{"formula": "β-niobium(V) oxynitride", "xc": "r2SCAN, without spin-orbit coupling, averaged at 300 K, over all directions", "⟨mh*⟩ [m_0]": 1.47}
{"formula": "Sc₃BiS₆", "sg": "Pnma", "xc": "r2SCAN+rVV10, without spin-orbit coupling, averaged at 300 K, over all directions", "⟨mh*⟩ [m_0]": 1.23}